- polar orthorhombic zirconium(IV) oxide, In on the Zr site (In_Zr): r²SCAN with HSE06 band edges + a polaron self-interaction correction (remark: a charge may not be stable; such peaks were too low in GaN; this method missed its lab check on levels) PL peak position for radiative electron capture by the 0 charge state 3.63 eV